trigonal W<sub>2</sub>Mo<sub>3</sub>Se<sub>2</sub>S<sub>8</sub> in P3m1 | r2SCAN+D4, averaged at 300 K | avg. m<sub>h</sub>*: 0.84 mₑ
NaMn2SbSe in I4mm | r2SCAN, averaged at 300 K | avg. m<sub>h</sub>*: 0.43 mₑ
tetragonal BeGa<sub>2</sub>O<sub>4</sub> in I-42d | r2SCAN, averaged at 300 K | avg. m<sub>h</sub>*: 4.76 mₑ
cubic BTO in Pm-3m | r2SCAN, averaged at 300 K | avg. m<sub>h</sub>*: 1.942 mₑ